Relaxed structures from a DFT study of these cases:
- the reaction Al(acnac)* + F* + Hacnac(g) → Al(acnac)2* + HF(g) (acnac = 4-iminopent-2-en-2-olate) at a top Al atom (originally bonded to 5 F) on α-AlF3(01-12) at its fivefold site
- the reaction Al(acnac)2* + F* → Al vacancy + AlF(acnac)2(g) (acnac = 4-iminopent-2-en-2-olate) at a top Al atom (originally bonded to 5 F) on α-AlF3(01-12) at its fivefold site
- the reaction Al* + 3 F* → Al vacancy + AlF3(g) at a top Al atom (originally bonded to 5 F) on α-AlF3(01-12) at its fivefold site
- the reaction Al* + 3 F* + 2 Hacnac(g) → Al vacancy + AlF(acnac)2(g) + 2 HF(g) (acnac = 4-iminopent-2-en-2-olate) at a top Al atom (originally bonded to 5 F) on α-AlF3(01-12) at its fivefold site
- the vacancy left by removing a top Al atom (originally bonded to 5 F) and 3 F on α-AlF3(01-12) at its fivefold site
- the etch reaction AlF3(s) + 2 Hacnac(g) → AlF(acnac)2(g) + 2 HF(g) (acnac = 4-iminopent-2-en-2-olate) of bulk AlF3 (R-3c)
- a top Al atom (originally bonded to 5 F) carrying 1 acnac (the surface has 1 F fewer; acnac = 4-iminopent-2-en-2-olate) on α-AlF3(01-12) at its fivefold site
- a top Al atom (originally bonded to 5 F) carrying 2 acnac (the surface has 2 F fewer; acnac = 4-iminopent-2-en-2-olate) on α-AlF3(01-12) at its fivefold site

They can include metastable forms and reference structures, such as a clean host or a free molecule. Learned potentials proposed many of the starting structures, and made any amorphous part.

A slab (Al48C10F142H16N2O2), relaxed in r2SCAN+rVV10 with the first 56 atoms held:
220
Lattice="13.872 0 0 0.5614 13.8607 0 0 0 30" pbc="T T F"
F 6.68 0.451 6
F 13.616 0.451 6.001
F 3.353 3.916 6
F 10.285 3.914 6.001
F 6.958 7.379 6.001
F 13.898 7.383 6
F 3.633 10.847 6
F 10.57 10.849 6
F 1.965 0.369 7.363
F 8.901 0.369 7.363
F 3.991 1.794 7.396
F 10.927 1.794 7.397
F 5.574 3.834 7.363
F 12.509 3.834 7.362
F 0.663 5.26 7.395
F 7.6 5.259 7.396
F 2.246 7.3 7.363
F 9.181 7.299 7.362
F 4.272 8.725 7.396
F 11.207 8.725 7.395
F 5.854 10.765 7.363
F 12.791 10.765 7.363
F 0.944 12.19 7.396
F 7.88 12.19 7.396
Al 0.153 0.141 7.579
Al 7.089 0.141 7.579
Al 3.762 3.606 7.579
Al 10.697 3.606 7.58
Al 0.434 7.072 7.579
Al 7.37 7.071 7.579
Al 4.042 10.536 7.579
Al 10.978 10.537 7.579
Al 3.605 0.18 7.966
Al 10.541 0.18 7.967
Al 0.277 3.646 7.966
Al 7.214 3.645 7.967
Al 3.886 7.111 7.966
Al 10.822 7.111 7.965
Al 0.559 10.576 7.966
Al 7.494 10.576 7.966
F 6.93 1.913 8.076
F 13.866 1.913 8.076
F 2.002 3.298 8.083
F 8.938 3.297 8.086
F 3.603 5.378 8.076
F 10.539 5.378 8.075
F 5.611 6.763 8.085
F 12.546 6.763 8.082
F 7.211 8.843 8.075
F 14.147 8.843 8.077
F 2.283 10.227 8.084
F 9.219 10.228 8.083
F 3.883 12.308 8.076
F 10.819 12.308 8.077
F 5.891 13.693 8.084
F 12.827 13.693 8.084
F 4.145 3.342 9.409
F 0.816 6.806 9.419
F 7.747 6.809 9.425
F 11.36 10.25 9.411
F 4.422 10.272 9.423
F 1.102 13.722 9.411
F 11.05 3.372 9.49
F 8.011 13.753 9.453
F 3.307 0.61 9.614
F 10.223 0.61 9.604
F 6.926 4.07 9.618
F 13.81 4.078 9.606
F 3.571 7.544 9.614
F 10.509 7.496 9.625
F 7.176 10.994 9.614
F 14.114 11.008 9.612
F 12.4 0.587 10.847
F 0.667 2.016 10.843
F 2.116 4.068 10.815
F 11.507 12.389 10.835
F 5.467 0.608 10.934
F 7.613 2.016 10.936
F 9.076 4.074 10.94
F 4.272 5.497 10.873
F 5.734 7.543 10.886
F 12.669 7.519 10.867
F 7.882 8.948 10.88
F 0.946 8.952 10.869
F 2.412 11.001 10.876
F 9.347 10.984 10.872
F 4.56 12.418 10.884
F 11.202 5.463 11.028
Al 0.277 0.282 11.118
Al 3.868 3.753 11.117
Al 0.549 7.208 11.13
Al 7.486 7.211 11.14
Al 4.166 10.681 11.136
Al 11.1 10.665 11.118
Al 7.222 0.273 11.211
Al 3.748 0.294 11.349
Al 10.686 0.257 11.312
Al 0.408 3.745 11.326
Al 10.805 3.719 11.286
Al 0.698 10.682 11.339
Al 7.631 10.676 11.347
Al 7.356 3.751 11.355
Al 4.02 7.22 11.35
Al 10.957 7.205 11.363
F 10.43 1.994 11.637
F 3.481 2.058 11.602
F 5.59 3.428 11.578
F 12.545 3.402 11.641
F 7.089 5.522 11.612
F 14.044 5.512 11.608
F 2.266 6.901 11.617
F 9.199 6.905 11.635
F 3.768 8.984 11.616
F 10.713 8.974 11.601
F 5.876 10.347 11.618
F 12.818 10.349 11.61
F 7.377 12.42 11.619
F 14.322 12.443 11.614
F 2.55 13.821 11.596
F 9.514 13.766 11.593
F 3.486 4.232 12.825
F 13.852 0.763 12.853
F 7.179 7.69 12.882
F 14.109 7.708 12.861
F 3.862 11.146 12.879
F 10.791 11.122 12.86
F 6.987 0.669 12.951
F 0.843 3.445 13.026
F 11.694 13.767 13.007
F 4.09 0.032 13.067
F 7.811 3.546 13.063
F 10.49 4.051 13.077
F 4.402 6.959 13.079
F 11.372 7.016 13.084
F 1.1 10.414 13.062
F 8.011 10.385 13.074
F 5.677 4.234 14.049
F 9.136 0.702 14.318
F 11.253 2.075 14.305
F 0.96 5.635 14.296
F 2.134 0.686 14.434
F 4.294 2.193 14.442
F 12.708 4.123 14.357
F 9.342 7.632 14.443
F 4.54 9.096 14.425
F 12.952 11.06 14.383
F 8.201 12.522 14.381
F 1.265 12.557 14.406
Al 0.405 0.446 14.492
Al 3.991 3.926 14.452
F 7.894 5.656 14.488
Al 0.658 7.357 14.496
Al 7.599 7.393 14.526
F 2.4 7.589 14.458
F 11.518 9.083 14.507
Al 4.259 10.835 14.529
Al 11.211 10.813 14.499
F 6.009 11.046 14.497
Al 7.377 0.444 14.714
Al 10.847 0.387 14.762
Al 0.561 3.895 14.828
Al 7.346 3.905 14.808
Al 3.909 0.425 14.901
F 6.966 2.165 14.932
Al 10.95 3.749 14.868
Al 4.171 7.343 14.92
Al 11.106 7.307 14.898
Al 0.842 10.812 14.88
Al 7.796 10.837 14.894
F 5.641 0.035 15.016
F 12.657 0.052 15.042
F 2.365 3.58 15.032
F 10.753 5.549 15.035
F 0.245 2.082 15.139
F 3.878 5.542 15.141
F 12.925 7.007 15.119
F 5.972 7.073 15.104
F 0.515 9.011 15.111
F 2.629 10.492 15.112
F 9.596 10.485 15.099
F 4.098 12.472 15.13
F 11.077 12.462 15.114
F 7.473 9.035 15.165
O 9.094 3.462 15.532
F 6.601 4.337 16.271
O 10.7 0.89 16.442
F 0.424 4.409 16.424
F 3.621 0.807 16.503
F 10.84 7.623 16.526
F 3.897 7.759 16.513
F 0.512 11.232 16.47
F 7.588 11.265 16.516
N 7.769 0.262 16.58
N 11.653 3.709 16.695
H 11.961 4.678 16.762
C 8.909 3.439 16.9
H 8.098 13.172 16.879
H 9.617 5.488 16.996
H 12.753 12.611 17.424
C 11.373 0.715 17.534
C 8.111 1.001 17.593
C 9.086 4.76 17.601
C 8.496 2.393 17.666
C 12.047 3.131 17.807
H 8.094 5.156 17.827
H 11.085 12.675 17.99
C 12.053 13.177 18.05
C 11.942 1.769 18.203
H 9.623 4.637 18.541
H 12.695 5.053 18.562
H 8.461 2.711 18.704
C 12.729 3.999 18.83
H 13.778 3.707 18.906
H 8.419 13.153 18.894
C 8.076 0.357 18.954
H 12.417 1.537 19.147
H 12.423 13.146 19.073
H 9.027 0.509 19.469
H 7.306 0.839 19.561
H 12.272 3.856 19.811

A slab (Al48C10F142H16N2O2), relaxed in r2SCAN+rVV10 with the first 56 atoms held:
220
Lattice="13.872 0 0 0.5614 13.8607 0 0 0 30" pbc="T T F"
F 6.68 0.451 6
F 13.616 0.451 6.001
F 3.353 3.916 6
F 10.285 3.914 6.001
F 6.958 7.379 6.001
F 13.898 7.383 6
F 3.633 10.847 6
F 10.57 10.849 6
F 1.965 0.369 7.363
F 8.901 0.369 7.363
F 3.991 1.794 7.396
F 10.927 1.794 7.397
F 5.574 3.834 7.363
F 12.509 3.834 7.362
F 0.663 5.26 7.395
F 7.6 5.259 7.396
F 2.246 7.3 7.363
F 9.181 7.299 7.362
F 4.272 8.725 7.396
F 11.207 8.725 7.395
F 5.854 10.765 7.363
F 12.791 10.765 7.363
F 0.944 12.19 7.396
F 7.88 12.19 7.396
Al 0.153 0.141 7.579
Al 7.089 0.141 7.579
Al 3.762 3.606 7.579
Al 10.697 3.606 7.58
Al 0.434 7.072 7.579
Al 7.37 7.071 7.579
Al 4.042 10.536 7.579
Al 10.978 10.537 7.579
Al 3.605 0.18 7.966
Al 10.541 0.18 7.967
Al 0.277 3.646 7.966
Al 7.214 3.645 7.967
Al 3.886 7.111 7.966
Al 10.822 7.111 7.965
Al 0.559 10.576 7.966
Al 7.494 10.576 7.966
F 6.93 1.913 8.076
F 13.866 1.913 8.076
F 2.002 3.298 8.083
F 8.938 3.297 8.086
F 3.603 5.378 8.076
F 10.539 5.378 8.075
F 5.611 6.763 8.085
F 12.546 6.763 8.082
F 7.211 8.843 8.075
F 14.147 8.843 8.077
F 2.283 10.227 8.084
F 9.219 10.228 8.083
F 3.883 12.308 8.076
F 10.819 12.308 8.077
F 5.891 13.693 8.084
F 12.827 13.693 8.084
F 4.146 3.342 9.409
F 0.816 6.806 9.419
F 7.748 6.809 9.425
F 11.361 10.249 9.411
F 4.421 10.272 9.424
F 1.103 13.722 9.411
F 11.051 3.372 9.49
F 8.011 13.753 9.453
F 3.307 0.609 9.615
F 10.222 0.61 9.604
F 6.927 4.07 9.618
F 13.81 4.079 9.606
F 3.572 7.544 9.614
F 10.51 7.495 9.626
F 7.176 10.994 9.614
F 14.114 11.008 9.612
F 12.4 0.587 10.847
F 0.667 2.017 10.842
F 2.117 4.069 10.815
F 11.507 12.389 10.834
F 5.467 0.607 10.935
F 7.613 2.016 10.935
F 9.076 4.074 10.94
F 4.273 5.496 10.873
F 5.734 7.542 10.887
F 12.671 7.519 10.869
F 7.882 8.948 10.879
F 0.947 8.953 10.869
F 2.412 11.001 10.876
F 9.346 10.984 10.871
F 4.559 12.417 10.887
F 11.203 5.463 11.029
Al 0.277 0.283 11.117
Al 3.869 3.753 11.116
Al 0.55 7.209 11.13
Al 7.487 7.211 11.139
Al 4.165 10.68 11.137
Al 11.099 10.665 11.117
Al 7.222 0.273 11.21
Al 3.748 0.294 11.35
Al 10.686 0.257 11.312
Al 0.409 3.745 11.325
Al 10.806 3.719 11.285
Al 0.698 10.682 11.338
Al 7.63 10.676 11.347
Al 7.357 3.751 11.354
Al 4.02 7.22 11.35
Al 10.959 7.205 11.364
F 10.431 1.994 11.637
F 3.481 2.058 11.602
F 5.591 3.428 11.578
F 12.546 3.402 11.641
F 7.09 5.522 11.612
F 14.045 5.512 11.609
F 2.267 6.901 11.617
F 9.201 6.905 11.635
F 3.768 8.984 11.616
F 10.713 8.974 11.601
F 5.876 10.347 11.618
F 12.818 10.349 11.61
F 7.377 12.419 11.619
F 14.322 12.444 11.614
F 2.549 13.822 11.596
F 9.514 13.766 11.593
F 3.487 4.23 12.825
F 13.851 0.766 12.852
F 7.181 7.69 12.881
F 14.113 7.71 12.863
F 3.861 11.142 12.881
F 10.787 11.122 12.859
F 6.986 0.669 12.951
F 0.844 3.446 13.026
F 11.695 13.767 13.007
F 4.089 0.031 13.069
F 7.813 3.545 13.062
F 10.491 4.05 13.077
F 4.399 6.96 13.08
F 11.374 7.018 13.086
F 1.101 10.414 13.061
F 8.009 10.384 13.074
F 5.678 4.232 14.05
F 9.136 0.701 14.318
F 11.254 2.075 14.305
F 0.962 5.637 14.295
F 2.134 0.686 14.435
F 4.294 2.191 14.445
F 12.71 4.124 14.356
F 9.345 7.633 14.442
F 4.536 9.094 14.435
F 12.95 11.061 14.372
F 8.2 12.522 14.381
F 1.265 12.559 14.398
Al 0.404 0.448 14.49
Al 3.992 3.923 14.451
F 7.899 5.655 14.486
Al 0.66 7.359 14.499
Al 7.603 7.392 14.524
F 2.402 7.589 14.472
F 11.52 9.084 14.513
Al 4.256 10.833 14.531
Al 11.21 10.814 14.496
F 6.006 11.043 14.499
Al 7.377 0.444 14.713
Al 10.847 0.387 14.762
Al 0.562 3.897 14.827
Al 7.348 3.905 14.807
Al 3.908 0.423 14.903
F 6.968 2.165 14.933
Al 10.952 3.749 14.867
Al 4.175 7.337 14.923
Al 11.108 7.307 14.9
Al 0.838 10.817 14.877
Al 7.795 10.837 14.894
F 5.641 0.035 15.017
F 12.658 0.053 15.042
F 2.365 3.58 15.031
F 10.755 5.548 15.035
F 0.246 2.084 15.138
F 3.88 5.537 15.141
F 12.927 7.009 15.122
F 5.976 7.069 15.099
F 0.514 9.016 15.112
F 2.624 10.494 15.116
F 9.595 10.486 15.097
F 4.096 12.47 15.132
F 11.077 12.462 15.114
F 7.474 9.033 15.165
O 9.097 3.461 15.532
F 6.607 4.341 16.27
O 10.699 0.888 16.442
F 0.425 4.412 16.423
F 3.62 0.801 16.505
F 10.84 7.619 16.527
F 3.916 7.738 16.522
F 0.496 11.25 16.46
F 7.589 11.265 16.516
N 7.768 0.262 16.58
N 11.656 3.707 16.694
H 11.966 4.675 16.761
C 8.912 3.439 16.9
H 8.096 13.173 16.878
H 9.637 5.482 17.002
H 12.741 12.605 17.422
C 11.372 0.713 17.534
C 8.109 1.001 17.593
C 9.092 4.759 17.601
C 8.497 2.393 17.666
C 12.052 3.128 17.805
H 8.1 5.164 17.813
H 11.077 12.678 17.999
C 12.048 13.175 18.052
C 11.946 1.766 18.2
H 9.614 4.632 18.549
H 12.723 5.046 18.55
H 8.464 2.709 18.704
C 12.737 3.994 18.828
H 13.779 3.685 18.922
H 8.42 13.152 18.893
C 8.068 0.358 18.955
H 12.422 1.533 19.144
H 12.423 13.145 19.073
H 9.012 0.518 19.479
H 7.287 0.835 19.552
H 12.263 3.867 19.803

A slab (Al48C10F142H16N2O2), relaxed in r2SCAN+rVV10 with the first 56 atoms held:
220
Lattice="13.872 0 0 0.5614 13.8607 0 0 0 30" pbc="T T F"
F 6.68 0.451 6
F 13.616 0.451 6.001
F 3.353 3.916 6
F 10.285 3.914 6.001
F 6.958 7.379 6.001
F 13.898 7.383 6
F 3.633 10.847 6
F 10.57 10.849 6
F 1.965 0.369 7.363
F 8.901 0.369 7.363
F 3.991 1.794 7.396
F 10.927 1.794 7.397
F 5.574 3.834 7.363
F 12.509 3.834 7.362
F 0.663 5.26 7.395
F 7.6 5.259 7.396
F 2.246 7.3 7.363
F 9.181 7.299 7.362
F 4.272 8.725 7.396
F 11.207 8.725 7.395
F 5.854 10.765 7.363
F 12.791 10.765 7.363
F 0.944 12.19 7.396
F 7.88 12.19 7.396
Al 0.153 0.141 7.579
Al 7.089 0.141 7.579
Al 3.762 3.606 7.579
Al 10.697 3.606 7.58
Al 0.434 7.072 7.579
Al 7.37 7.071 7.579
Al 4.042 10.536 7.579
Al 10.978 10.537 7.579
Al 3.605 0.18 7.966
Al 10.541 0.18 7.967
Al 0.277 3.646 7.966
Al 7.214 3.645 7.967
Al 3.886 7.111 7.966
Al 10.822 7.111 7.965
Al 0.559 10.576 7.966
Al 7.494 10.576 7.966
F 6.93 1.913 8.076
F 13.866 1.913 8.076
F 2.002 3.298 8.083
F 8.938 3.297 8.086
F 3.603 5.378 8.076
F 10.539 5.378 8.075
F 5.611 6.763 8.085
F 12.546 6.763 8.082
F 7.211 8.843 8.075
F 14.147 8.843 8.077
F 2.283 10.227 8.084
F 9.219 10.228 8.083
F 3.883 12.308 8.076
F 10.819 12.308 8.077
F 5.891 13.693 8.084
F 12.827 13.693 8.084
F 4.141 3.341 9.408
F 0.815 6.804 9.419
F 7.748 6.811 9.424
F 4.423 10.27 9.422
F 11.36 10.253 9.413
F 1.103 13.72 9.409
F 11.05 3.371 9.487
F 8.012 13.754 9.454
F 3.311 0.61 9.614
F 10.229 0.607 9.609
F 6.925 4.072 9.616
F 13.808 4.075 9.608
F 3.568 7.543 9.613
F 10.508 7.499 9.624
F 7.179 10.995 9.615
F 14.114 11.005 9.613
F 0.666 2.014 10.843
F 2.111 4.064 10.814
F 11.511 12.392 10.843
F 5.471 0.609 10.94
F 12.401 0.584 10.855
F 7.613 2.017 10.937
F 9.074 4.075 10.936
F 4.269 5.493 10.872
F 5.731 7.542 10.878
F 12.668 7.518 10.867
F 0.945 8.948 10.873
F 7.883 8.95 10.881
F 2.413 10.997 10.875
F 9.348 10.988 10.876
F 4.563 12.417 10.88
F 11.199 5.465 11.02
Al 0.28 0.278 11.113
Al 3.863 3.751 11.117
Al 0.548 7.204 11.132
Al 7.483 7.213 11.138
Al 4.167 10.679 11.135
Al 11.101 10.668 11.121
Al 7.226 0.274 11.213
Al 3.751 0.292 11.349
Al 10.688 0.26 11.325
Al 0.406 3.741 11.33
Al 10.803 3.721 11.278
Al 4.019 7.218 11.348
Al 0.699 10.677 11.339
Al 7.352 3.753 11.35
Al 10.955 7.207 11.363
Al 7.632 10.677 11.35
F 10.43 1.998 11.641
F 3.479 2.054 11.602
F 5.587 3.424 11.568
F 12.541 3.403 11.641
F 7.086 5.525 11.607
F 14.043 5.508 11.611
F 2.265 6.897 11.615
F 9.196 6.907 11.633
F 3.769 8.983 11.615
F 10.711 8.978 11.601
F 5.878 10.347 11.617
F 12.819 10.348 11.612
F 7.377 12.421 11.62
F 14.326 12.439 11.613
F 2.553 13.816 11.591
F 9.516 13.767 11.596
F 13.86 0.757 12.843
F 3.467 4.225 12.824
F 7.166 7.695 12.878
F 14.107 7.688 12.866
F 3.866 11.148 12.876
F 10.796 11.132 12.864
F 7.008 0.664 12.958
F 0.828 3.449 13.036
F 11.676 13.778 13.029
F 4.098 0.03 13.066
F 7.807 3.555 13.057
F 10.491 4.065 13.072
F 4.404 6.952 13.074
F 11.369 7.016 13.079
F 1.101 10.402 13.06
F 8.01 10.392 13.078
F 5.657 4.244 14
F 2.145 0.686 14.418
F 9.147 0.686 14.404
F 11.194 2.083 14.362
F 4.294 2.195 14.449
F 12.694 4.116 14.372
F 0.942 5.62 14.367
F 2.393 7.576 14.435
F 9.329 7.645 14.419
F 4.546 9.092 14.405
F 12.962 11.055 14.393
F 1.294 12.539 14.396
F 8.206 12.528 14.4
Al 0.421 0.423 14.473
Al 3.981 3.926 14.452
F 7.864 5.666 14.496
Al 0.648 7.347 14.506
Al 7.588 7.406 14.522
F 11.523 9.084 14.477
Al 4.265 10.83 14.523
Al 11.218 10.808 14.5
F 6.013 11.048 14.505
Al 7.37 0.447 14.728
Al 10.872 0.357 14.816
Al 7.301 3.914 14.789
Al 3.909 0.422 14.901
F 6.949 2.167 14.912
Al 10.95 3.817 14.854
Al 0.545 3.867 14.853
Al 4.162 7.344 14.91
Al 11.095 7.326 14.897
Al 0.856 10.796 14.878
Al 7.801 10.841 14.904
F 5.639 0.029 15.018
F 12.675 0.01 15.003
F 2.356 3.575 15.037
F 10.719 5.584 15.028
F 0.233 2.048 15.125
F 3.873 5.542 15.139
F 12.908 7.018 15.121
F 5.963 7.085 15.109
F 0.52 9.001 15.114
F 2.641 10.472 15.103
F 9.599 10.479 15.095
F 11.09 12.442 15.147
F 4.095 12.467 15.125
F 7.468 9.042 15.172
O 9.034 3.505 15.534
F 6.499 4.313 16.236
F 3.614 0.798 16.503
F 0.373 4.287 16.465
F 10.812 7.682 16.512
F 3.874 7.77 16.498
F 0.55 11.213 16.47
F 7.597 11.273 16.525
N 7.74 0.305 16.608
N 10.834 0.882 16.629
H 10.385 1.79 16.622
O 11.431 3.559 16.56
C 8.833 3.514 16.897
H 8.112 13.208 16.913
H 9.821 5.424 17.118
H 12.702 12.659 17.336
H 8.08 5.407 17.423
C 11.732 0.896 17.6
C 8.093 1.053 17.609
C 9.011 4.848 17.555
C 8.437 2.465 17.675
C 11.927 3.358 17.731
H 12.299 5.456 17.897
C 12.952 13.48 18
H 14.037 13.585 18.04
C 12.067 2.088 18.279
C 12.352 4.562 18.513
H 9.182 4.745 18.624
H 8.408 2.779 18.712
H 13.371 4.439 18.876
H 8.497 13.202 18.916
C 8.144 0.408 18.968
H 12.63 13.217 19.012
H 12.619 2.013 19.208
H 9.127 0.568 19.416
H 11.698 4.681 19.382
H 7.411 0.881 19.625

A slab (Al48C10F142H16N2O2), relaxed in r2SCAN+rVV10 with the first 56 atoms held:
220
Lattice="13.872 0 0 0.5614 13.8607 0 0 0 30" pbc="T T F"
F 6.68 0.451 6
F 13.616 0.451 6.001
F 3.353 3.916 6
F 10.285 3.914 6.001
F 6.958 7.379 6.001
F 13.898 7.383 6
F 3.633 10.847 6
F 10.57 10.849 6
F 1.965 0.369 7.363
F 8.901 0.369 7.363
F 3.991 1.794 7.396
F 10.927 1.794 7.397
F 5.574 3.834 7.363
F 12.509 3.834 7.362
F 0.663 5.26 7.395
F 7.6 5.259 7.396
F 2.246 7.3 7.363
F 9.181 7.299 7.362
F 4.272 8.725 7.396
F 11.207 8.725 7.395
F 5.854 10.765 7.363
F 12.791 10.765 7.363
F 0.944 12.19 7.396
F 7.88 12.19 7.396
Al 0.153 0.141 7.579
Al 7.089 0.141 7.579
Al 3.762 3.606 7.579
Al 10.697 3.606 7.58
Al 0.434 7.072 7.579
Al 7.37 7.071 7.579
Al 4.042 10.536 7.579
Al 10.978 10.537 7.579
Al 3.605 0.18 7.966
Al 10.541 0.18 7.967
Al 0.277 3.646 7.966
Al 7.214 3.645 7.967
Al 3.886 7.111 7.966
Al 10.822 7.111 7.965
Al 0.559 10.576 7.966
Al 7.494 10.576 7.966
F 6.93 1.913 8.076
F 13.866 1.913 8.076
F 2.002 3.298 8.083
F 8.938 3.297 8.086
F 3.603 5.378 8.076
F 10.539 5.378 8.075
F 5.611 6.763 8.085
F 12.546 6.763 8.082
F 7.211 8.843 8.075
F 14.147 8.843 8.077
F 2.283 10.227 8.084
F 9.219 10.228 8.083
F 3.883 12.308 8.076
F 10.819 12.308 8.077
F 5.891 13.693 8.084
F 12.827 13.693 8.084
F 4.144 3.342 9.408
F 0.815 6.806 9.42
F 7.747 6.809 9.424
F 11.363 10.25 9.409
F 4.422 10.272 9.424
F 1.102 13.721 9.409
F 11.051 3.37 9.483
F 8.012 13.754 9.455
F 3.313 0.611 9.615
F 10.233 0.602 9.611
F 6.924 4.071 9.617
F 13.806 4.08 9.605
F 3.569 7.544 9.614
F 10.509 7.495 9.625
F 7.175 10.995 9.614
F 14.116 11.005 9.613
F 0.666 2.017 10.839
F 2.114 4.068 10.811
F 11.513 12.39 10.847
F 5.472 0.609 10.946
F 12.402 0.587 10.858
F 7.613 2.017 10.936
F 9.073 4.076 10.935
F 4.271 5.496 10.872
F 5.732 7.543 10.882
F 12.669 7.516 10.871
F 7.882 8.949 10.88
F 0.947 8.95 10.873
F 2.413 10.999 10.878
F 9.346 10.982 10.864
F 4.563 12.418 10.884
F 11.2 5.462 11.017
Al 0.279 0.28 11.115
Al 3.865 3.753 11.116
Al 0.549 7.207 11.132
Al 7.484 7.212 11.138
Al 4.167 10.681 11.137
Al 11.1 10.664 11.113
Al 7.228 0.273 11.214
Al 3.751 0.294 11.349
Al 10.691 0.258 11.335
Al 0.406 3.745 11.323
Al 10.803 3.719 11.271
Al 4.019 7.22 11.35
Al 0.699 10.68 11.342
Al 7.632 10.677 11.347
Al 7.352 3.752 11.352
Al 10.956 7.202 11.365
F 10.428 2.001 11.636
F 3.479 2.057 11.602
F 5.587 3.427 11.573
F 12.542 3.404 11.638
F 7.086 5.524 11.609
F 14.044 5.511 11.609
F 2.266 6.899 11.618
F 9.197 6.903 11.633
F 3.769 8.984 11.617
F 10.713 8.971 11.598
F 5.877 10.348 11.619
F 12.819 10.346 11.61
F 7.38 12.421 11.621
F 14.325 12.442 11.614
F 2.553 13.819 11.59
F 9.517 13.766 11.597
F 13.865 0.763 12.846
F 3.476 4.23 12.823
F 10.78 11.115 12.847
F 7.173 7.695 12.879
F 14.108 7.7 12.866
F 3.865 11.147 12.881
F 7.016 0.667 12.96
F 0.836 3.453 13.024
F 11.677 13.795 13.037
F 4.09 0.032 13.067
F 7.806 3.548 13.059
F 10.486 4.063 13.068
F 4.402 6.957 13.078
F 11.364 6.995 13.085
F 1.101 10.409 13.064
F 8.009 10.39 13.076
F 5.664 4.238 14.029
F 11.199 2.065 14.345
F 0.944 5.631 14.336
F 2.144 0.683 14.436
F 9.145 0.695 14.427
F 4.29 2.195 14.445
F 12.691 4.113 14.353
F 9.336 7.625 14.434
F 4.534 9.096 14.42
F 12.953 11.049 14.377
F 8.206 12.523 14.4
F 1.272 12.552 14.397
Al 0.417 0.439 14.481
Al 3.982 3.927 14.451
F 7.872 5.659 14.483
Al 0.652 7.358 14.505
Al 7.593 7.397 14.521
F 2.395 7.583 14.45
F 11.52 9.071 14.466
Al 4.257 10.834 14.531
Al 11.212 10.795 14.476
F 6.009 11.043 14.512
Al 7.372 0.444 14.728
Al 10.941 3.789 14.835
Al 0.547 3.881 14.828
Al 7.32 3.908 14.8
Al 3.91 0.424 14.902
Al 10.873 0.403 14.853
F 6.951 2.165 14.925
Al 4.165 7.343 14.917
Al 11.102 7.311 14.904
Al 0.841 10.812 14.885
Al 7.8 10.836 14.901
F 5.638 0.025 15.006
F 12.674 0.06 15.03
F 2.357 3.584 15.031
F 0.246 2.073 15.114
F 3.875 5.543 15.14
F 10.754 5.559 15.069
F 12.917 7.019 15.125
F 5.967 7.081 15.106
F 0.519 9.012 15.122
F 2.628 10.491 15.118
F 9.6 10.47 15.095
F 11.067 12.441 15.07
F 4.096 12.471 15.132
F 7.474 9.035 15.168
O 9.06 3.491 15.516
F 6.558 4.329 16.259
F 0.379 4.322 16.435
F 3.637 0.802 16.508
O 11.46 3.328 16.481
F 10.826 7.681 16.517
F 3.887 7.761 16.509
F 0.503 11.248 16.469
F 7.601 11.264 16.525
N 7.705 0.289 16.611
N 10.785 0.439 16.768
C 8.899 3.467 16.883
H 7.996 13.216 16.927
H 10.879 13.418 16.962
H 10.003 5.305 17.183
H 8.253 5.418 17.333
C 8.056 1.046 17.609
C 12.021 3.164 17.61
C 9.121 4.79 17.551
C 8.483 2.427 17.662
C 11.551 0.701 17.83
H 12.38 5.267 17.801
C 12.188 1.9 18.175
C 12.401 4.37 18.413
H 13.018 12.723 18.385
H 9.188 4.688 18.631
H 8.476 2.746 18.697
H 13.398 4.246 18.831
C 12.283 13.421 18.8
H 11.35 12.867 18.921
H 8.334 13.228 18.944
C 7.979 0.436 18.985
H 12.731 1.882 19.109
H 11.699 4.481 19.244
H 8.905 0.614 19.534
H 7.178 0.923 19.546
H 12.631 13.747 19.778
